Calculations on polar orthorhombic (Pca21) HfO2 with Sr on 3.12% of the cation sites and compensating vacancies on 1.56% of the O sites ((111) film at -2% biaxial strain, one quasi-random Hf31SrO63 cell, single domain, axis 1 the long one and 3 along the polarization as counted from fluorite) with r2SCAN meta-GGA (remark: not checked against measurements) yield a piezoelectric constant e33 of -1.61 C/m², a piezoelectric constant e31 of -1.35 C/m², a piezoelectric constant e32 of -1.65 C/m², a piezoelectric constant e15 of -0.19 C/m² and a piezoelectric constant e24 of 0.61 C/m². With DFT-LDA, we obtain for wurtzite AlN with In on 12.5% of the cation sites and Y on 12.5% of the cation sites (stress-free, one quasi-random Al36In6Y6N48 cell, single domain) (remark: not checked against measurements) a piezoelectric constant e33 of 1.81 C/m², a piezoelectric constant e31 of -0.75 C/m², a piezoelectric constant e15 of -0.44 C/m² and an effective piezoelectric stress coefficient e31,f of a clamped film of -1.51 C/m². Calculations on B-substituted wurtzite Al0.67Sc0.33N (16.7% cation-site substitution) (cell and ions relaxed to zero stress, one Al24Sc16B8N48 SQS cell, single ferroelectric domain) with HSE06 hybrid DFT (remark: not checked against measurements) yield a piezoelectric constant e33 of 2.49 C/m², a piezoelectric constant e31 of -0.64 C/m², a piezoelectric constant e15 of -0.19 C/m² and an effective piezoelectric stress coefficient e31,f of a clamped film of -2.16 C/m². With DFT (PBEsol), we obtain for Mg and Zr co-doped wurtzite AlN (12.5% and 12.5% of cation sites, respectively) (cell and ions relaxed to zero stress, one Al36Mg6Zr6N48 SQS cell, single ferroelectric domain) (remark: not checked against measurements) a piezoelectric constant e33 of 2.58 C/m², a piezoelectric constant e31 of -0.78 C/m², a piezoelectric constant e15 of -0.30 C/m² and an effective piezoelectric stress coefficient e31,f of a clamped film of -2.16 C/m². Calculations on In-substituted wurtzite GaN (16.7% cation-site substitution) ((0001) film, +1% biaxial strain, one Ga40In8N48 SQS, single-domain) with DFT-LDA (remark: not checked against measurements) yield a piezoelectric constant e33 of 1.02 C/m², a piezoelectric constant e31 of -0.41 C/m², a piezoelectric constant e15 of -0.30 C/m² and an effective piezoelectric stress coefficient e31,f of a clamped film of -0.69 C/m². With DFT-LDA, we obtain for polar orthorhombic (Pca21) HfO2 with Te on 6.25% of the cation sites (stress-free, one quasi-random Hf30Te2O64 cell, single domain, axis 1 the long one and 3 along the polarization as counted from fluorite) (remark: not checked against measurements) a piezoelectric constant e33 of -1.19 C/m², a piezoelectric constant e31 of -1.37 C/m², a piezoelectric constant e32 of -1.25 C/m², a piezoelectric constant e15 of -0.21 C/m² and a piezoelectric constant e24 of 0.64 C/m². Calculations on Gd-substituted wurtzite AlN (8.33% cation-site substitution) ((0001) film, -1% biaxial strain, one Al44Gd4N48 SQS, single-domain) with DFT-LDA (remark: not checked against measurements) yield a piezoelectric constant e33 of 1.56 C/m², a piezoelectric constant e31 of -0.74 C/m², a piezoelectric constant e15 of -0.46 C/m² and an effective piezoelectric stress coefficient e31,f of a clamped film of -1.29 C/m². Calculations on orthorhombic Pca2₁ HfO2 with Ce on 12.5% of cation sites, the dopants ordered in consecutive neighbouring cation planes perpendicular to the polar phase's a axis (zero external stress, Hf28Ce4O64 periodic cell, one domain, index 1 for the long axis and 3 for the polar axis, pointing along P relative to fluorite) with DFT (PBEsol) (remark: not checked against measurements) yield a piezoelectric constant e33 of -1.71 C/m², a piezoelectric constant e31 of -1.51 C/m², a piezoelectric constant e32 of -1.58 C/m², a piezoelectric constant e15 of -0.18 C/m² and a piezoelectric constant e24 of 0.68 C/m². Calculations on Ce-doped polar orthorhombic ZrO2 (Pca2₁) with Ce on 25% of cation sites (fully relaxed, one Zr24Ce8O64 special quasirandom structure (SQS), single-domain, x_1 along the long axis and x_3 along P, with P referenced to fluorite) with r2SCAN meta-GGA (remark: not checked against measurements; the polar phase is strongly distorted; functionals disagree widely) yield a piezoelectric constant e33 of -0.75 C/m². Calculations on Ti-doped polar orthorhombic HfO2 (Pca2₁) with Ti on 9.38% of cation sites (fully relaxed, one Hf29Ti3O64 special quasirandom structure (SQS), single-domain, x_1 along the long axis and x_3 along P, with P referenced to fluorite) with DFT (PBEsol) (remark: not checked against measurements) yield a piezoelectric constant e33 of -1.99 C/m², a piezoelectric constant e31 of -3.13 C/m², a piezoelectric constant e32 of -2.20 C/m², a piezoelectric constant e15 of -0.53 C/m² and a piezoelectric constant e24 of 0.64 C/m². With DFT (PBEsol), we obtain for Mg and Si co-doped wurtzite AlN (8.33% and 8.33% of cation sites, respectively) ((0001) film, -2% biaxial strain, one Al40Mg4Si4N48 SQS, single-domain) (remark: not checked against measurements) a piezoelectric constant e33 of 1.20 C/m², a piezoelectric constant e31 of -0.74 C/m², a piezoelectric constant e15 of -0.49 C/m² and an effective piezoelectric stress coefficient e31,f of a clamped film of -1.08 C/m². With DFT-LDA, we obtain for the polar Pca2₁ phase of HfO2 with 6.25 cat.% Nb and N on 3.12% of anion sites (fully relaxed, one Hf30Nb2O62N2 special quasirandom structure (SQS), single-domain, x_1 along the long axis and x_3 along P, with P referenced to fluorite) (remark: not checked against measurements) a piezoelectric constant e33 of -1.42 C/m², a piezoelectric constant e31 of -1.49 C/m², a piezoelectric constant e32 of -1.50 C/m², a piezoelectric constant e15 of -0.24 C/m² and a piezoelectric constant e24 of 0.78 C/m².